{"compound": "Zr2TiZn5", "space_group": "I4/mmm", "method": "r2SCAN", "per-atom electron population of the occupied Zr(4d) states": 3.6, "barycentre of the filled part of the Zr 4d band referenced to the Fermi energy [eV]": -1.77, "per-atom electron population of the occupied Ti(3d) states": 3.4, "barycentre of the filled part of the Ti 3d band referenced to the Fermi energy [eV]": -1.75, "per-atom electron population of the occupied Zn(3d) states": 9.9, "barycentre of the filled part of the Zn 3d band referenced to the Fermi energy [eV]": -7.62}
{"compound": "trigonal Ir3Si2", "space_group": "No. 164", "method": "r2SCAN", "per-atom electron population of the occupied Ir(5d) states": 8.1, "barycentre of the filled part of the Ir 5d band referenced to the Fermi energy [eV]": -3.58, "per-atom electron population of the occupied Si(3p) states": 2.7, "barycentre of the filled part of the Si 3p band referenced to the Fermi energy [eV]": -5.45}
{"compound": "Hf3MnFe2", "space_group": "P4/mmm", "method": "r2SCAN", "per-atom electron population of the occupied Hf(5d) states": 3.2, "barycentre of the filled part of the Hf 5d band referenced to the Fermi energy [eV]": -2.25, "per-atom electron population of the occupied Mn(3d) states": 5.7, "barycentre of the filled part of the Mn 3d band referenced to the Fermi energy [eV]": -2.29, "per-atom electron population of the occupied Fe(3d) states": 6.9, "barycentre of the filled part of the Fe 3d band referenced to the Fermi energy [eV]": -1.60}
{"compound": "triclinic C20H10ClN5OS", "space_group": "No. 2", "method": "r2SCAN+rVV10", "per-atom electron population of the occupied C(2p) states": 2.6, "C 2p-band center vs. VBM (occupied states) [eV]": -5.03, "per-atom electron population of the occupied H(1s) states": 0.6, "H 1s-band center vs. VBM (occupied states) [eV]": -6.07, "per-atom electron population of the occupied O(2p) states": 4.6, "O 2p-band center vs. VBM (occupied states) [eV]": -3.72}